Simulation summary

crystal; symmetry; method; magnetization M [μB per atom]
LiTiF₄; Cmmm, orthorhombic; r2SCAN+U; 0.00